At the PET-OMat-S (machine-learned potential) level, ScTi2VO6 [R3] (R3 order with 25% unlike pairs) shows a total energy minus that of the R3 configuration in which 100% of pairs are unlike of -11.08 meV per atom. According to HSE06, Mg2LaBiO6 [R3] (R3 order with 25% unlike pairs) has a total energy minus that of the R3 configuration in which 100% of pairs are unlike of 39.01 meV per atom. At the r2SCAN level, LiSc2BiO6 [R3] (R3 order with 25% unlike pairs) shows a total energy minus that of the R3 configuration in which 100% of pairs are unlike of -15.37 meV per atom. At the PBEsol level, LiNaPb2Cl6 [R3] (R3 order with 25% unlike pairs) shows a total energy minus that of the R3 configuration in which 100% of pairs are unlike of 13.18 meV per atom. According to r2SCAN, NaBi2TaO6 [R3] (R3 order with 29% unlike pairs) has a total energy minus that of the R3 configuration in which 100% of pairs are unlike of 40.42 meV per atom. At the r2SCAN level, KYIn2Cl6 [R3] (R3 order with 60% unlike pairs) (remark: doubtful: a label or description may not fit the structure that was computed) shows a total energy minus that of the R3 configuration in which 100% of pairs are unlike of 10.37 meV per atom. According to HSE06, NaLiTa2O6 [R3] (R3 order with 50% unlike pairs) has a total energy minus that of the R3 configuration in which 100% of pairs are unlike of 141.7 meV per atom. At the r2SCAN level, PdCo2RhO6 [R3] (R3 order with 50% unlike pairs) (remark: doubtful: it includes the strain energy of another functional's geometry) shows a total energy minus that of the R3 configuration in which 100% of pairs are unlike of 9.353 meV per atom. At the HSE06 level, KScIn2Br6 [R3] (R3 order with 70% unlike pairs) (remark: doubtful: a label or description may not fit the structure that was computed) shows a total energy minus that of the R3 configuration in which 100% of pairs are unlike of 0.760 meV per atom. At the r2SCAN level, CdCr2VO6 [R3] (R3 order with 38% unlike pairs) (remark: doubtful: the run may have ended in a false, metastable or unconverged electronic or spin state) shows a total energy minus that of the R3 configuration in which 100% of pairs are unlike of -4.275 meV per atom. At the vdW-DF level, Na2MgHgF6 [R3] (R3 order with 77% unlike pairs) (remark: doubtful: it includes the strain energy of another functional's geometry) shows a total energy minus that of the R3 configuration in which 100% of pairs are unlike of 0.866 meV per atom. According to PBEsol, Mg2YAsO6 [R3] (R3 order with 54% unlike pairs) has a total energy minus that of the R3 configuration in which 100% of pairs are unlike of -32.39 meV per atom.